Calculated properties

Within HSE06 + Boltzmann transport with a constant mean free path, LiAg in I41/amd (r2SCAN structure) (remark: the same calculation in r2SCAN missed its lab check; the lattice has imaginary phonons at 295 K in one or more functionals; the mean Hall coefficient's sign depends on the scattering that is assumed) is found to have an apparent Hall density at T = 295 K based on the magnitude of the average RH of 5.30 ×10²² cm⁻³ and a Hall mobility at 295 K normalized to a 1 nm mean free path of 1.11 cm² V⁻¹ s⁻¹. Within r²SCAN + Boltzmann transport with a constant mean free path, Cu₂LaMg in P6₃/mmc (r2SCAN structure) (remark: this method missed its lab check; so anisotropic that a polycrystal's value can lie far from the mean) is found to have an apparent Hall density at T = 295 K based on the magnitude of the average RH of 3.65 ×10²² cm⁻³ and a Hall mobility at 295 K normalized to a 1 nm mean free path of 1.32 cm² V⁻¹ s⁻¹.